Simulation summary

Q: What does DFT (PBEsol) give for cubic ZnTe (-4.5% [110] uniaxial strain)?
A: The elastic strain energy is 12.73 meV per atom and the σ (uniaxial, tension positive) is -3.247 GPa.

Task: estimate the PET-OMat-S (machine-learned potential) result for TaNbN2 [P-6] (-2.4% biaxial strain in the (0001) plane, other dimensions held).
Answer: elastic strain energy 31.52 meV per atom and mean in-plane stress (negative in compression) -19.05 GPa

Q: What does PET-OMAD-S (machine-learned potential) give for ZrTi₂N₃ [P2/m] (+2.4% strain along [010], no Poisson relaxation)?
A: The elastic strain energy is 7.802 meV per atom and the σ (uniaxial, tension positive) is 9.992 GPa.

Task: estimate the PET-MAD-S 1.6 (machine-learned potential) result for ordered Sn₀.₅Si₀.₅O₂ [Pmn2₁] (biaxially strained by -2.4% in the (001) plane).
Answer: elastic strain energy 14.30 meV per atom and mean in-plane stress (negative in compression) -9.759 GPa

Task: estimate the DFT (PBE) result for RbAuC₂N₂ [R-3] (biaxially strained by +1.6% in the (0001) plane).
Answer: elastic strain energy 0.164 meV per atom and mean in-plane stress (negative in compression) 0.126 GPa

Task: estimate the SCAN result for ordered Sn₀.₅Si₀.₅C [P6₃mc] (-0.5% [0001] uniaxial strain) (remark: doubtful: it includes the strain energy of another functional's geometry).
Answer: elastic strain energy -0.743 meV per atom

Q: What does PET-OMat-S (machine-learned potential) give for Ru₃Co₆Cu₅ [P3m1] (-1% [0001] uniaxial strain)?
A: The elastic strain energy is 0.982 meV per atom and the σ (uniaxial, tension positive) is -2.649 GPa.

Task: estimate the Stillinger-Weber (force field) result for ordered CdS₀.₅Se₀.₅ [P3m1] (biaxially strained by +2.4% in the (10-10) plane).
Answer: elastic strain energy 10.89 meV per atom and mean in-plane stress (negative in compression) 2.696 GPa